Computed values

4H-silicon carbide [No. 186], F_C–Ti_Si complex, 4H polytype, charge 0, spin 1/2, on the hexagonal site of Si and the quasi-cubic site of C, about Cs symmetry, nucleus: Si with 3 C at 1.86 to 1.93 Å, 2.88 Å from the atom with the most spin, mean of 2 alike; HSE06; net spin on the atom (in its Voronoi cell) 0.088 electrons; net s spin on the atom (in its PAW sphere) 0.007 electrons; net p spin on the atom (in its PAW sphere) 0.029 electrons; net d spin on the atom (in its PAW sphere) 0.005 electrons
ferroelectric orthorhombic hafnium oxide, Mg_Hf–Hᵢ complex, charge 0, spin 1/2, about C1 symmetry, nucleus: Hf with 7 O at 2.02 to 2.24 Å, 2.24 Å from the atom with the most spin; HSE06 (remark: this charge is never the stable one; the electron may be partly the host's own); net spin on the atom (in its Voronoi cell) -0.010 electrons; net p spin on the atom (in its PAW sphere) -0.001 electrons; net d spin on the atom (in its PAW sphere) -0.010 electrons